| Compound | System | Functional | Remark | C_Q(⁷¹Ga) [MHz] | Electric field gradient asymmetry parameter |
|---|---|---|---|---|---|
| reduced-density amorphous InGaZnO₄ (ρ = 4.75 g cm⁻³) | Ga atom (neighbours O at 1.81, 1.84 and 1.87 Å; H at 1.63 Å; nearest metal Zn at 3.03 Å; 1.63 Å from the defect) at an O vacancy holding one H (charge +1; as H on metal; the missing O was bonded to 2 In and 1 Ga; nearest metals Ga at 1.8 Å, In at 2.3 Å, In at 2.7 Å, Zn at 3.2 Å and In at 3.5 Å) | LAK on r2SCAN geometries | such values missed their lab check; a learned potential made the glass; the sign means little, as η is near 1 | -8.1 | 0.95 |